DFT results

compound	system	theory	outward z-displacement of Cu at time 154.33 fs [Å]
bare Cu(110)	recoil ejection of Cu from the surface, kick along the outward normal to the Cu atom, which has 7 Cu-Cu bonds to the surface and is outermost, 0.72 nm² cell at 0 K, one trajectory after a recoil of 4.723 eV	r2SCAN molecular dynamics	3.52